DFT results

Calculations on rock salt TiC (Fm-3m, #225) ((110)-plane biaxial strain: +1.6%) with PBEsol (remark: without LO-TO splitting) yield a highest phonon wavenumber at q = 0 (without LO–TO splitting) of 541 cm-1.